{"compound": "tetragonal ZrTi2Ge", "space_group": "P4_2/n, no. 86", "system": "(121) surface plane", "method": "DFT (r2SCAN)", "surface energy γ [J/m2]": 1.89}